Simulation summary

formula & symmetry & method & remark & enthalpy of formation [eV per atom] \\
\hline
In₂AlP₂Bi & P-3m1, No. 164 & r2SCAN+rVV10 & doubtful: it includes the strain energy of another functional's geometry & -0.13 \\
Al₂CuPt₃ & P3m1, No. 156 & PBEsol & - & -0.31 \\
W₂NbC₂N & Amm2, No. 38 & LAK & doubtful: it includes the strain energy of another functional's geometry & -0.41 \\
AcRbS₂ & P6₃/mmc, No. 194 & HSE06 & - & -2.07 \\